At the DFT-LDA level, Sn replacing Tl in AuTlS2 [P4/mbm] (sublattice concentration 1/8) shows a calculated highest occupied to lowest unoccupied eigenvalue gap of 0.000 eV.

At the DFT-LDA level, a neutral In monovacancy in InGaAl4Sb6 [Pm] (48-atom cell, chemical potentials of the pure elements) (remark: doubtful: it includes the strain energy of another functional's geometry) shows an energy of formation of 2.5 eV.

At the DFT (PBEsol) level, a (11-20) thin film of Pt2ZnGe2 (roughly 9 angstroms thick, using the ordered phase's crystallographic axes) shows a density of states within about 0.2 eV of the Fermi energy of 0.301 states/eV per atom.

At the DFT-LDA level, Zr3CN2 [P-6m2] shows a density of states within about 0.4 eV of the Fermi energy of 0.268 states/eV per atom.

According to DFT (PBEsol), Pd4NiCuSn2 [Pmmm] has a density of states within about 0.4 eV of the Fermi energy of 0.389 states/eV per atom.

At the DFT (PBEsol) level, a (10-10)-oriented ScPtNiGa surface [P63mc] (film thickness 10.8 Å) shows a density of states within about 0.2 eV of the Fermi energy of 0.546 states/eV per atom.

At the HSE12 level, a (10-10)-oriented CsVI3 surface [P63/mmc] (film thickness 6.9 Å) (remark: not the ground state) shows a valence band maximum below the vacuum level of 5.6 eV.

At the HSE06 hybrid DFT level, a (11-20)-oriented KHoS2 surface [R-3m] (film thickness 8.0 Å) (remark: not the ground state) shows a largest atomic spin magnetic moment of 3.957 Bohr magnetons.

According to r2SCAN-L, a neutral Au vacancy in Ba2AgAuAs2 [P-6m2] (24-atom cell) has a density of states within about 0.4 eV of the Fermi energy of 0.203 states/eV per atom.

At the HSE06 hybrid DFT level, a neutral Cu monovacancy in Ac2CoCuO6 [C2/m] (40-atom host supercell) (remark: doubtful) shows a net spin magnetization integrated over the cell of 9 Bohr magnetons.

According to PET-MAD-S 1.6 (machine-learned potential), In4BNP4 [Cm] has a G_Hill of 30.10 GPa, a Hill-averaged Young's modulus of 80.37 GPa, a highest Γ-point phonon frequency of the simulation cell of 893.5 cm-1, a Hill-averaged Poisson ratio of 0.335, a polycrystalline longitudinal elastic wave velocity vl of 4.933 km/s and a transverse acoustic velocity vT in polycrystalline form of 2.457 km/s.

At the r2SCAN meta-GGA level, Bi substituting for Si in Nb5Si3 [P63/mcm] (16.7% Bi) shows a lattice parameter a of 7.674 Å, a c of 5.279 Å, a ⟨d⟩ from the doped site to its 11 NNs of 2.935 Å and a lattice volume change on a per-atom basis of 4.553 %.